First-principles data

According to r²SCAN, RhPtGe2 [P21/m] has a bulk modulus of 171 GPa.
At the r²SCAN+rVV10 level, monoclinic Bi₃Mn₂SbSeS₇ [No. 8] shows a bulk modulus of 39 GPa.
According to r²SCAN+rVV10, orthorhombic CdThSe₃ [No. 63] has a bulk modulus of 76 GPa.
According to r²SCAN, orthorhombic Na₃GaP₂ [No. 72] has a bulk modulus of 27 GPa.
At the r²SCAN level, monoclinic Bi₇Ta₃O₁₈ [No. 12] shows a bulk modulus of 85 GPa.
According to r²SCAN+U, NaGdZn6Ni12O32 [P1] has a bulk modulus of 161 GPa.
According to r²SCAN, rhombohedral tricalcium arsenate (Ca₃(AsO₄)₂) [No. 167] has a bulk modulus of 91 GPa.
According to r²SCAN, NiTl3 [P42/mnm] has a bulk modulus of 49 GPa.
According to r²SCAN, orthorhombic Co₄IrPd₄ [No. 63] has a bulk modulus of 200 GPa.
At the r²SCAN level, tetragonal ZrNi₄P₂ [No. 136] shows a bulk modulus of 213 GPa.
According to r²SCAN+rVV10, monoclinic Sc₇Te₁₀ [No. 11] has a bulk modulus of 39 GPa.
At the r²SCAN level, michenerite (BiPdTe) shows a bulk modulus of 80 GPa.
According to r²SCAN, orthorhombic dilithium imide (Li₂NH) [No. 62] has a bulk modulus of 41 GPa.
According to r²SCAN, orthorhombic CaFeB₂ [No. 62] has a bulk modulus of 95 GPa.
At the r²SCAN+rVV10 level, monoclinic Pb₈Tb₁₈MnI₁₈ [No. 8] shows a bulk modulus of 24 GPa.
At the r²SCAN level, cubic Sc₂CuAu [No. 225] shows a bulk modulus of 108 GPa.